Simulation summary

With DFT (PBEsol), we obtain for Al_Ga in GaB₄N₃P₂ in R3m, rhombohedral (substituted fraction x = 1/4) a unit-cell parameter a of 2.955 Å, a c-axis length of 36.75 Å, an average bond length at the dopant site (3 nearest neighbors) of 1.824 Å and a change in cell volume per atom of -0.359 %.
With r2SCAN meta-GGA, we obtain for Pd_Cu (site 2 of 2) in copper indium gallium oxide Cu₄InGa₃O₈ in P2/m, monoclinic (12.5% Pd doping) a unit-cell parameter a of 5.295 Å, a lattice constant b of 3.039 Å, a c-axis length of 11.58 Å, an average bond length at the dopant site (2 nearest neighbors) of 1.997 Å and a change in cell volume per atom of 0.622 %.
Calculations on 4H-zinc sulfide in P6₃mc, hexagonal with DFT (PBEsol) yield a unit-cell parameter a of 3.785 Å, a c-axis length of 12.39 Å, a ρ of 4.210 g/cc, a ⟨d_NN⟩ of 2.319 Å and a shortest interatomic distance of 2.318 Å. Measurements on it find a = 3.82, c = 12.48 Å (4H). Measurements on ZnS (β, hexagonal 6mm, P63mc) find a density of 4.1 g/cm³ (single crystal).
Calculations on Nb substituting for Sn (site 1 of 4) in Sn4S5Se3 in Pm (25% Nb) with PBE+D3(BJ) yield a unit-cell parameter a of 6.516 Å, a lattice constant b of 3.678 Å, a c-axis length of 11.63 Å, an average bond length at the dopant site (6 nearest neighbors) of 2.530 Å and a change in cell volume per atom of -2.107 %.
With DFT (PBEsol), we obtain for P_S (site 2 of 2) in Zn₃S₂Se in P3m1, trigonal (substituted fraction x = 1/8) a unit-cell parameter a of 3.840 Å, a c-axis length of 9.495 Å, an average bond length at the dopant site (4 nearest neighbors) of 2.295 Å and a change in cell volume per atom of 0.012 %.
Calculations on the tin silicide SnSi₅ in I4̄m2, tetragonal with DFT (PBEsol) yield a unit-cell parameter a of 3.969 Å and a c-axis length of 16.90 Å.
With r2SCAN meta-GGA, we obtain for S_P in a sheet of BP (boron phosphide) (substituted fraction x = 1/16) a unit-cell parameter a of 3.195 Å, a vertical distance between the top and bottom atoms of 0.000 Å, an average bond length at the dopant site (3 nearest neighbors) of 1.846 Å and an areal strain based on area per atom of -0.330 %.
Calculations on WMoSTe₃ in P3̄m1, trigonal with rev-vdW-DF2 yield a unit-cell parameter a of 3.444 Å and a c-axis length of 27.32 Å.
With r2SCAN meta-GGA, we obtain for a 2D form of MgP₂SnS₆ a unit-cell parameter a of 6.360 Å and a vertical distance between the top and bottom atoms of 3.353 Å.
Calculations on TiNiSi4 in R-3m with DFT (PBEsol) yield a unit-cell parameter a of 3.641 Å, a c-axis length of 22.65 Å, a ρ of 4.194 g/cc, a ⟨d_NN⟩ of 2.353 Å and a shortest interatomic distance of 2.284 Å.
With DFT (PBEsol), we obtain for the Co-Cu compound CoCu in P3̄m1, trigonal a unit-cell parameter a of 2.478 Å, a c-axis length of 8.174 Å, a ρ of 9.358 g/cc, a ⟨d_NN⟩ of 2.430 Å and a shortest interatomic distance of 2.382 Å.
Calculations on CoSBr in Pmmn, orthorhombic with rev-vdW-DF2 yield a unit-cell parameter a of 3.388 Å, a lattice constant b of 4.394 Å, a c-axis length of 7.844 Å, a ρ of 4.860 g/cc, a ⟨d_NN⟩ of 2.287 Å and a mean interlayer d-spacing of 7.844 Å.
Calculations on SbNbTe₄ in P2/m, monoclinic with DFT (PBEsol) yield a unit-cell parameter a of 6.241 Å, a lattice constant b of 3.806 Å and a c-axis length of 7.408 Å.
With DFT (PBEsol), we obtain for In₂GaAs₂Sb in Imm2, orthorhombic a unit-cell parameter a of 4.290 Å, a lattice constant b of 4.313 Å, a c-axis length of 18.33 Å, a ρ of 5.592 g/cc, a ⟨d_NN⟩ of 2.599 Å and an average distance from Ga to its 4 nearest neighbors of 2.581 Å.
Calculations on As_Se (site 3 of 4) in MgZn₄SSe₄ in Cm, monoclinic (substituted fraction x = 1/12) with DFT (PBE) yield a unit-cell parameter a of 6.982 Å, a lattice constant b of 4.036 Å, a c-axis length of 16.88 Å, an average bond length at the dopant site (4 nearest neighbors) of 2.521 Å and a change in cell volume per atom of 0.129 %.
Calculations on the Al-Ni compound Al₃Ni₂ in R3̄m, rhombohedral with DFT (PBE) yield a unit-cell parameter a of 2.774 Å and a c-axis length of 30.95 Å.